Simulation summary

With HSE, we obtain for the point defect V_Br^0 (site 2 of 2) in cesium potassium bromide (CsK2Br3) in Immm, orthorhombic (supercell size: 30 atoms) an average displacement of first-nearest-neighbor atoms away from the defect site of 0.031 angstrom and a largest displacement of a host atom of 0.146 angstrom.